Simulation summary

At the r2SCAN+rVV10 level, ordered GeTe0.8S0.2 (Imm2) shows a ΔEf of 0.0 eV per atom.

According to r2SCANh, As1 Ga1 has a ΔEf of -0.5 eV per atom. Measurements on As1 Ga1 (F-43m) find a formation enthalpy of -71 kJ/mol, or -0.37 eV/atom.

At the r2SCAN level, Hf5Zr2N2 (C2/m) shows a ΔEf of -0.8 eV per atom.

At the r2SCAN+D4 level, Sb2Se2S (R-3m) shows a ΔEf of -0.3 eV per atom.

According to r2SCAN+rVV10, AgMgGaSe3 (I-42d) has a ΔEf of -0.8 eV per atom.

At the r2SCAN+rVV10 level, InSbTe4 (C2/m) shows a ΔEf of -0.1 eV per atom.

At the r2SCAN level, In3 O7 Ta1 (C2221) (spin-restricted) shows a ΔEf of -2.2 eV per atom.

At the r2SCAN level, Sc1 Sn1 Ti1 (P4/nmm) shows a ΔEf of -0.6 eV per atom.

At the r2SCAN level, Ga9 La3 Zn2 (Immm) shows a ΔEf of -0.6 eV per atom.

According to r2SCANh, Ag40Sb7BS32 (Cm) has a ΔEf of -0.2 eV per atom.

According to r2SCAN, P1 Se1 Th1 (P4/nmm) has a ΔEf of -1.6 eV per atom.

According to r2SCAN, Be1 P2 (I41/amd) has a ΔEf of -0.3 eV per atom.

According to r2SCAN+rVV10, Cs3 S1 Te2 (C2/m) has a ΔEf of -1.0 eV per atom.

At the r2SCAN+rVV10 level, KLaGeSe4 (P21) shows a ΔEf of -1.4 eV per atom.

At the r2SCAN+rVV10 level, Hf3SiO (Cmcm) shows a ΔEf of -1.6 eV per atom.

At the r2SCAN+rVV10 level, beta-NaGaO2 shows a ΔEf of -2.1 eV per atom.

According to r2SCAN+rVV10, Cu8 In7 Mg16 Mo1 Se32 (P1) has a ΔEf of -0.9 eV per atom.

At the r2SCAN level, α-PbO2-type GeO2 (Pbcn) shows a ΔEf of -1.8 eV per atom. Measurements on GeO2 (phase not stated) find a formation enthalpy of -128.6 kcal/mol (298 K).

According to r2SCAN+rVV10, Ba1 Ca1 Zn1 (Cmcm) has a ΔEf of -0.1 eV per atom.

At the HSE06 level, Al1 O6 Y3 (R-3) shows a ΔEf of -3.5 eV per atom.

According to r2SCAN, S4 Sr1 Y2 (Pnma) has a ΔEf of -2.5 eV per atom.

According to r2SCAN, Au1 In1 Sc1 (P-62m) has a ΔEf of -0.7 eV per atom.

At the r2SCAN level, Ge3 La5 (P63/mcm) shows a ΔEf of -0.8 eV per atom.

At the r2SCAN level, Mg2 Tl1 Y3 (P-3m1) shows a ΔEf of -0.3 eV per atom.

According to r2SCAN, Ge1 Sc2 Te1 (P63/mmc) (spin-restricted) has a ΔEf of -1.2 eV per atom.

At the r2SCAN+U level, Li2 Mn3 O10 Si3 (C2/c) shows a ΔEf of -2.7 eV per atom.

At the r2SCAN level, Co1 Ga5 Li1 (P4/mmm) shows a ΔEf of -0.2 eV per atom.

At the HSE06 level, Ni16 O32 Ti7 Zr1 (P-43m) shows a ΔEf of -2.2 eV per atom.

According to r2SCAN, Ag1 F64 H16 Na15 Pt8 (C2) has a ΔEf of -2.1 eV per atom.

According to r2SCAN+rVV10, ordered Mg0.75Hg0.25Te (I-42m) has a ΔEf of -0.8 eV per atom.

According to r2SCAN, Cu2As2O7 (C2/c) has a ΔEf of -1.1 eV per atom.

At the r2SCAN level, Cu1 Ga1 Ni3 (Pnma) shows a ΔEf of -0.2 eV per atom.